Simulation summary

crystal & case & functional & remark & O K-edge absorption threshold (taken at a cross-section of 0.25 Mb) [eV] & center of mass of the O K-edge XAS spectrum between 528 and 548 eV [eV] & energy position of peak 1 of 4 in the O K-edge X-ray absorption near-edge structure [eV] & hν at the 2nd of 4 O K-edge absorption maxima [eV] & energy of the 3rd of 4 peaks in the O K-edge XAS spectrum [eV] & O K-edge XAS peak position (4th of 4 peaks) [eV] \\
\hline
low-density amorphous structure of InGaZnO₄ at 5.53 grams per cubic centimetre & O atom (neighbours Ga at 1.85 Å (which has 3 O), Zn at 1.94 Å (4 O), In at 2.12 Å (6 O); 2.89 Å from the defect) at an O vacancy (charge 0; the missing O was bonded to 1 In, 1 Ga and 1 Zn; nearest metals Ga at 1.6 Å, In at 1.8 Å, Zn at 1.9 Å, Zn at 3.1 Å and Zn at 3.1 Å), 1 eV line broadening, absolute energy scale set by the measured peak of ZnO & r²SCAN with a full core hole & such values missed their lab check; a learned potential made the glass; includes a lasting rearrangement of the glass & 531.57 & 538.63 & 533.3 & 536.3 & 540.3 & 544.5 \\